DFT results

Compound & Symmetry & Theory & Total magnetic moment per atom [Bohr magnetons per atom] \\
\hline
Bi$_2$HgSe$_2$Cl$_4$ & Pnnm & DFT-PBEsol & 0.0 \\
CaSnAs & Pnma & DFT-r2SCAN & 0.0 \\
PbLu$_2$O$_2$ & I4/mmm & r²SCAN+rVV10 & 0.0 \\
PbMo$_2$S$_4$ & R$\bar{3}$m & DFT-r2SCAN & 0.0 \\
Nb$_3$GaB$_4$ & P$\bar{6}$m2 & DFT-r2SCAN & 0.0 \\
La$_2$Al$_2$I & P$\bar{6}$m2 & r²SCAN+rVV10 & 0.0 \\
LiCuAs & P4/nmm & DFT-r2SCAN & 0.0 \\
Lu2AgCuTe4 & P3m1 & r²SCAN+rVV10 & 0.0 \\
Cd(IO3)2 & P1 & DFT-PBEsol & 0.0 \\
KNaMg$_2$F$_6$ & Amm2 & DFT-r2SCAN & 0.0 \\
NaLi(BF4)2 & Pmma & DFT-r2SCAN & 0.0 \\
lithium perchlorate & Pnma & DFT-r2SCAN & 0.0 \\